## NiAg [Pmma, orthorhombic], spins alternating (100) planes
DFT (LDA) results
remark: doubtful: it includes the strain energy of another functional's geometry
ΔE relative to the ferromagnetic (FM) start: 3.24 meV per Ni atom

## PtNi [R-3m], spins alternating (10-11) planes
DFT (r2SCAN) results
remark: doubtful: it includes the strain energy of another functional's geometry
ΔE relative to the ferromagnetic (FM) start: 130.6 meV per Ni atom

## Pt2NiZn [Pmmm, orthorhombic], no spin
RPA@PBEsol results
remark: doubtful: it includes the strain energy of another functional's geometry
ΔE relative to the ferromagnetic (FM) start: 70.33 meV per Ni atom

## Ni3Sn-type Ni3In, spins alternating (0001) planes
DFT (r2SCAN) results
remark: doubtful: it includes the strain energy of another functional's geometry
ΔE relative to the ferromagnetic (FM) start: 0.14 meV per Ni atom

## CsNiO2 [Cmcm, orthorhombic], spins alternating (010) planes
PBEsol+SOC results
remark: doubtful: it includes the strain energy of another functional's geometry
ΔE relative to the ferromagnetic (FM) start: -0.05 meV per Ni atom

## Ag2NiGeSe4 [I-4], spins alternating (001) planes
DFT (r2SCAN) results
remark: doubtful: it includes the strain energy of another functional's geometry
ΔE relative to the ferromagnetic (FM) start: 5.27 meV per Ni atom

## Ni5Si [Pmmn, orthorhombic], no spin
MS-PBEl results
remark: doubtful: it includes the strain energy of another functional's geometry
ΔE relative to the ferromagnetic (FM) start: 8.36 meV per Ni atom

## MgNi2O4 [I41/a, tetragonal], spins alternating (001) planes
DFT (LDA) results
remark: doubtful: it includes the strain energy of another functional's geometry
ΔE relative to the ferromagnetic (FM) start: 19.40 meV per Ni atom

## NiPtAuZn [P4/mmm, tetragonal], no spin
DFT (LDA) results
remark: doubtful: it includes the strain energy of another functional's geometry
ΔE relative to the ferromagnetic (FM) start: -9.73 meV per Ni atom

## HfTaNb2Ni4Si8 [I4mm, tetragonal], spins alternating (110) planes
hybrid DFT (HSE06) results
remark: doubtful: it includes the strain energy of another functional's geometry
ΔE relative to the ferromagnetic (FM) start: 111.5 meV per Ni atom

## Ni3Au4 [I4/mmm, tetragonal], no spin
mBEEF results
remark: doubtful: it includes the strain energy of another functional's geometry
ΔE relative to the ferromagnetic (FM) start: 61.30 meV per Ni atom

## LaNi2S4 [I41/a, tetragonal], no spin
DFT-PBEsol results
remark: doubtful: the cells may differ in a second way, such as a distortion that only some of them made, so their differences needn't come from the stated change
ΔE relative to the ferromagnetic (FM) start: 10.87 meV per Ni atom

## Ni3PtAg5 [Imm2, orthorhombic], no spin
vdW-DF-C09 results
remark: doubtful: it includes the strain energy of another functional's geometry
ΔE relative to the ferromagnetic (FM) start: 3.41 meV per Ni atom

## Pt2Ni [Immm], spins alternating (001) planes
RPA@PBEsol results
remark: doubtful: it includes the strain energy of another functional's geometry
ΔE relative to the ferromagnetic (FM) start: 28.55 meV per Ni atom

## PdNi5 [C2/m, monoclinic], no spin
SOGGA results
remark: doubtful: it includes the strain energy of another functional's geometry
ΔE relative to the ferromagnetic (FM) start: 59.42 meV per Ni atom

## Pt5Ni [P4/mmm, tetragonal], spins alternating (001) planes
HISS results
remark: doubtful: it includes the strain energy of another functional's geometry
ΔE relative to the ferromagnetic (FM) start: 71.92 meV per Ni atom

## MgPt2Ni [P4/mmm, tetragonal], spins alternating (100) planes
mBEEF results
remark: doubtful: it includes the strain energy of another functional's geometry
ΔE relative to the ferromagnetic (FM) start: 32.42 meV per Ni atom

## NiAsO2 [P1, triclinic], no spin
AM05 results
remark: doubtful: it includes the strain energy of another functional's geometry
ΔE relative to the ferromagnetic (FM) start: -27.46 meV per Ni atom

## Pt3NiZn [Cmcm, orthorhombic], spins alternating (001) planes
optPBE-vdW results
remark: doubtful: it includes the strain energy of another functional's geometry
ΔE relative to the ferromagnetic (FM) start: 12.12 meV per Ni atom

## Rb2LiNiF6 [Fm-3m, cubic], spins alternating (001) planes
r2SCAN-L results
remark: doubtful: it includes the strain energy of another functional's geometry
ΔE relative to the ferromagnetic (FM) start: -80.23 meV per Ni atom

## Ni2Pd8Ga [C2/m], spins alternating (110) planes
DFT (r2SCAN) results
remark: doubtful: it includes the strain energy of another functional's geometry
ΔE relative to the ferromagnetic (FM) start: 77.97 meV per Ni atom

## Na3NiO2 [P42/mnm, tetragonal], spins alternating (001) planes
WC results
remark: doubtful: it includes the strain energy of another functional's geometry
ΔE relative to the ferromagnetic (FM) start: 7.22 meV per Ni atom

## K2NiPbO4 [P2/m], no spin
HISS results
remark: doubtful: it includes the strain energy of another functional's geometry
ΔE relative to the ferromagnetic (FM) start: 2049 meV per Ni atom

## MgNi8 [I4/mmm, tetragonal], no spin
N12 results
remark: doubtful: it includes the strain energy of another functional's geometry
ΔE relative to the ferromagnetic (FM) start: 15.84 meV per Ni atom

## PtNi6Ge [P-6m2], spins alternating (0001) planes
rMS-RPBEl results
remark: doubtful: it includes the strain energy of another functional's geometry
ΔE relative to the ferromagnetic (FM) start: 0.01 meV per Ni atom

## Pt4NiGa [Cmmm, orthorhombic], spins alternating (010) planes
DFT (r2SCAN) results
remark: doubtful: it includes the strain energy of another functional's geometry
ΔE relative to the ferromagnetic (FM) start: 17.93 meV per Ni atom

## K4NiO4 [C2/m, monoclinic], no spin
rev-vdW-DF2 results
remark: doubtful: it includes the strain energy of another functional's geometry
ΔE relative to the ferromagnetic (FM) start: 302.5 meV per Ni atom

## CsRbCdNiF6 [F-43m, cubic], spins alternating (001) planes
DFT (LDA) results
remark: doubtful: it includes the strain energy of another functional's geometry
ΔE relative to the ferromagnetic (FM) start: -19.21 meV per Ni atom

## Pt5Ni3 [P4/mmm], spins alternating (110) planes
vdW-DF2 results
remark: doubtful: it includes the strain energy of another functional's geometry
ΔE relative to the ferromagnetic (FM) start: 58.41 meV per Ni atom

## Ni3Pd [I4/mmm], no spin
DFT (r2SCAN) results
remark: doubtful: it includes the strain energy of another functional's geometry
ΔE relative to the ferromagnetic (FM) start: 144.8 meV per Ni atom

## La2NiAlO6 [R-3, rhombohedral], spins alternating (0001) planes
hybrid DFT (HSE06) results
remark: doubtful: it includes the strain energy of another functional's geometry
ΔE relative to the ferromagnetic (FM) start: 55.22 meV per Ni atom

## L12 PtNi3 [Pm-3m], no spin
DFT (LDA) results
remark: doubtful: it includes the strain energy of another functional's geometry
ΔE relative to the ferromagnetic (FM) start: 13.35 meV per Ni atom